Calculated properties

r²SCAN+SOC gives Mg2PbSe4 in I-42m a directionally averaged hole effective mass (harmonic mean) of 0.433 mₑ. DFT-PBEsol gives monoclinic KSePS in Cc, No. 9 a directionally averaged hole effective mass (harmonic mean) of 1.564 mₑ, a Hill-averaged shear modulus GH of 5.55 GPa, a modulus of elasticity (Hill average) of 14.42 GPa, a highest zone-center phonon frequency of the computed cell of 548.6 1/cm, a Poisson's ratio (Hill) of 0.299 and a vL (polycrystal) of 2.692 km/s. HSE06+D3(BJ) predicts that triclinic ordered In0.75Ga0.25TeI in P1, No. 1 has a directionally averaged hole effective mass (harmonic mean) of 0.390 mₑ, a Hill-averaged shear modulus GH of 9.91 GPa, a modulus of elasticity (Hill average) of 25.29 GPa, a highest zone-center phonon frequency of the computed cell of 241.6 1/cm, an E_mix (ref. InTeI and GaTeI, both C2/m) of 4.051 meV/atom and a Poisson's ratio (Hill) of 0.275. mTASK gives tetragonal GaAl6As7 in I-4m2, No. 119 a directionally averaged hole effective mass (harmonic mean) of 0.301 mₑ. DFT-PBEsol predicts that monoclinic ZnSiPSb in Cc, No. 9 has a directionally averaged hole effective mass (harmonic mean) of 0.179 mₑ, a Hill-averaged shear modulus GH of 41.79 GPa, a modulus of elasticity (Hill average) of 105.0 GPa, a highest zone-center phonon frequency of the computed cell of 457.5 1/cm, a Poisson's ratio (Hill) of 0.257 and a vL (polycrystal) of 5.297 km/s. HSEsol gives monoclinic Rb2SnCd2Te4 in C2/m, No. 12 (remark: doubtful) a directionally averaged hole effective mass (harmonic mean) of 0.639 mₑ. MS0 gives Al4SnO8 in C2/m a directionally averaged hole effective mass (harmonic mean) of 4.064 mₑ. DFT-PBEsol gives Cd5HgS5Se in P3m1 (remark: doubtful: the gap is so narrow that the bands may be inverted) a directionally averaged hole effective mass (harmonic mean) of 0.164 mₑ.